{"formula": "the reaction AlH2(N(CH3)2)* → AlH2* + N(CH3)2* on Al-terminated NiAl(100)", "xc": "harmonic transition-state theory on rev-vdW-DF2", "remark": "this method missed its lab check on barriers", "log₁₀ of the forward rate constant kf (s⁻¹) at 200 °C": 4.7, "log₁₀ of the forward rate constant kf (s⁻¹) at 300 °C": 6.2, "log₁₀ of the forward rate constant kf (s⁻¹) at 400 °C": 7.3, "300 °C reverse rate constant per site at unit coverages, log10(k/s⁻¹)": 5.7, "log10 of the reactive sticking coefficient at 300 °C": 0.0}
{"formula": "reaction Ru(PhEt)* → Ru(cyclo[C(CH2CH2)CHCHCHCHCH])* + H* on Ru(10-15) precovered with 13.3 O per nm²", "case": "1.35 nm² cell, PhEt: ethylbenzene", "xc": "harmonic transition-state theory on r2SCAN+rVV10//rev-vdW-DF2", "remark": "the same calculation in rev-vdW-DF2 missed its lab check on clean surfaces' barriers; the surface itself rearranges; the search may have missed a lower arrangement of the layer", "log₁₀ of the forward rate constant kf (s⁻¹) at 200 °C": -10.4, "log₁₀ of the forward rate constant kf (s⁻¹) at 300 °C": -6.5, "log₁₀ of the forward rate constant kf (s⁻¹) at 400 °C": -3.8}
{"formula": "reaction ScCp2Cl* + SiH3* → ScCp2* + SiH3Cl* on Sc/Si-terminated ScSi(010) (axes c < a < b)", "xc": "harmonic transition-state theory on r2SCAN+rVV10//rev-vdW-DF2", "remark": "the same calculation in rev-vdW-DF2 missed its lab check on barriers", "log10(kf/s⁻¹) at 200 °C, per site at unit coverages": -6.2, "log10(kf/s⁻¹) at 300 °C, per site at unit coverages": -3.2, "log10(kf/s⁻¹) at 400 °C, per site at unit coverages": -1.0, "300 °C reverse rate constant per site at unit coverages, log10(k/s⁻¹)": 10.2}
{"formula": "reaction MoCl4* + SiI3* → MoCl3* + SiClI3* on Si-terminated hexagonal MoSi2(10-11)", "xc": "harmonic transition-state theory on r2SCAN+rVV10//rev-vdW-DF2", "remark": "the same calculation in rev-vdW-DF2 missed its lab check on barriers; the surface itself rearranges; an adsorbate has partly split; a lower path, on which other bonds change too, may exist", "log10(kf/s⁻¹) at 200 °C, per site at unit coverages": -6.5, "log10(kf/s⁻¹) at 300 °C, per site at unit coverages": -3.2, "log10(kf/s⁻¹) at 400 °C, per site at unit coverages": -0.8}
{"formula": "reaction of adsorbed cyclo[CCH2CH2CHCCHCH2CH] with adsorbed O to adsorbed cyclo[CCHCH2CHCCHCH2CH] and OH on Pt(111)", "xc": "harmonic transition-state theory on r2SCAN+rVV10//rev-vdW-DF2", "remark": "the same calculation in rev-vdW-DF2 missed its lab check on barriers", "log10(kf/s⁻¹) at 200 °C, per site at unit coverages": -1.8, "log10(kf/s⁻¹) at 300 °C, per site at unit coverages": 0.9, "log10(kf/s⁻¹) at 400 °C, per site at unit coverages": 2.7, "300 °C reverse rate constant per site at unit coverages, log10(k/s⁻¹)": 0.3}
{"formula": "reaction Hf(CH3O)(MeCp)* → Hf(MeCp)* + CH3O* on Si-terminated HfSi(210) (axes b < c < a)", "xc": "harmonic transition-state theory on optB88-vdW//rev-vdW-DF2", "remark": "the same calculation in rev-vdW-DF2 missed its lab check on barriers", "log₁₀ of the forward rate constant kf (s⁻¹) at 200 °C": -4.6, "log₁₀ of the forward rate constant kf (s⁻¹) at 300 °C": -1.4, "log₁₀ of the forward rate constant kf (s⁻¹) at 400 °C": 0.8, "300 °C reverse rate constant per site at unit coverages, log10(k/s⁻¹)": 6.4}
{"formula": "reaction AlH3(N(CH3)3)* → AlH2(N(CH3)3)* + H* on Ir(111) precovered with 3.1 acac per nm²", "case": "1.61 nm² cell, acac: acetylacetonate", "xc": "harmonic transition-state theory on rev-vdW-DF2", "remark": "this method missed its lab check on clean surfaces' barriers; a bond is so stretched that an adsorbate may be little more than its pieces; the layer rearranges into a higher form than its reference, and a lower one may exist; an adsorbed state may be short-lived; it may split as it lands; the layer has a lower arrangement that the search missed; the search may have missed a lower arrangement of the layer; may be too fast, as any rise to the separated fragments isn't counted", "log₁₀ of the forward rate constant kf (s⁻¹) at 200 °C": 10.9, "log₁₀ of the forward rate constant kf (s⁻¹) at 300 °C": 11.4, "log₁₀ of the forward rate constant kf (s⁻¹) at 400 °C": 11.7}
{"formula": "the reaction HfH(NH2)CpCl* → HfH(NH2)(Cp)* + Cl* on Hf/N-terminated HfN(100)", "xc": "harmonic transition-state theory on rev-vdW-DF2", "remark": "this method missed its lab check on barriers", "log₁₀ of the forward rate constant kf (s⁻¹) at 200 °C": 9.0, "log₁₀ of the forward rate constant kf (s⁻¹) at 300 °C": 9.7, "log₁₀ of the forward rate constant kf (s⁻¹) at 400 °C": 10.1, "300 °C reverse rate constant per site at unit coverages, log10(k/s⁻¹)": 11.0}